First-principles data

shorted capacitor of polar (Pca21) Hf0.5Zr0.5O2 (001) on Ti-ended TiN(111) and under Mo(110), 8 cation planes thick, ordered alloy, rock-salt TiN and bcc Mo strained to fit the film, abrupt single-domain model, polarization counted from cubic fluorite, polarized toward the top interface by spin-polarized r2SCAN+rVV10 on geometries relaxed without spin (remark: the same calculation in HSE06 missed its lab check) → electron barrier (interface that the polarization points away from) 0.99 eV, electron barrier (interface that the polarization points toward) 1.63 eV, hole barrier (interface that the polarization points away from) 3.63 eV, hole barrier (interface that the polarization points toward) 2.99 eV
amorphous Ta2O5 with 4.7 OH groups/nm², C atom (in C8H20N2OTa; bonded to 3 H and C; C-C 1.53 Å; one of 4 alike) of the adsorbed product of the step O-Ta(NtBu)(NEt2)2* + H2O → O-Ta(NtBu)(NEt2)(OH)* + HNEt2 (earlier: Ta(NtBu)(NEt2)3 binds at O-H and loses NEt2 as HNEt2), coverage 0.79 per nm² by r2SCAN+rVV10 (remark: one small patch, and a learned potential made the glass; the surface is metastable, as it has a lower form; the product may have lower forms) → bond length C-H 1.09 Å, height above the adsorbate-free surface's top heavy atom -0.9 Å
monolayer WSe2 capped with amorphous HfO2, Hf atom (bonded to 6 O at 1.96 to 2.23 Å; 4.9 Å from the defect's centre; 2.9 Å into the amorphous HfO2 from the interface) at interstitial H (charge +1; 1.7 Å into the amorphous HfO2 from the interface) in a stack by HSE06 ΔSCF on HSE06+D3(BJ) geometries (remark: atoms' shifts narrowly missed their lab check; one small model of the interface; includes a wider rearrangement of the stack; the frozen core made Hf's shifts 21% too large in test molecules) → core-level Hf 4f binding-energy shift (relative to the mean line inside the amorphous HfO2 without the defect) 0.25 eV
SiMe2(NMe2)2 adsorbed on hydroxylated monoclinic HfO2(001), with 7.6 bridging OH per nm², coverage 0.95 per nm², intact by r2SCAN+rVV10 (remark: not checked against measurements) → adsorption energy (negative if bound) -1.07 eV
YAG (Y3Al5O12), Co substitutional on Y (Co_Y), with the pure elements as reservoirs by rev-vdW-DF2 with HSE06 band edges (remark: not checked against measurements) → formation energy with Fermi level in mid gap 8.49 eV, most stable charge with Fermi level in mid gap -1 e
bare Ni(111) surface, ordered monolayer of the phosphonic acid C11H26NO3P (R-PO(OH)2 → RPO3H* + ½ H2, R = 11-aminoundecyl), 3.21 molecules per nm², 1 per cell by rev-vdW-DF2 → number of gauche bonds in the tails 0 per cell, mean number of bonds to the surface 2 per molecule, mean bond length from the molecule's O to the surface's Ni 1.96 Å
clean Al(111) surface, N atom (bonded to O, and to 3 Al of the surface) of intact adsorbed NO, coverage 0.91 per nm² by r2SCAN ΔSCF on r2SCAN+rVV10 geometries (remark: not checked against measurements; at best metastable, as a reacted form is lower) → core-level N 1s binding-energy shift (relative to N bonded to 3 H in gaseous NH3, after adding the adsorbate-free surface's work function) -3.95 eV, initial-state part of the N 1s shift (relative to N bonded to 3 H in gaseous NH3, after adding the adsorbate-free surface's work function) 1.29 eV, final-state (screening) part of the N 1s shift (relative to N bonded to 3 H in gaseous NH3, after adding the adsorbate-free surface's work function) -5.24 eV
H2O on CH2CHCH2/Ir(111) at a precoverage of 2.9 CH2CHCH2/nm², 1.03 nm² cell by RPBE//rev-vdW-DF2 (remark: the same calculation in rev-vdW-DF2 missed its lab check on clean surfaces) → adsorption energy (negative if bound) 0.06 eV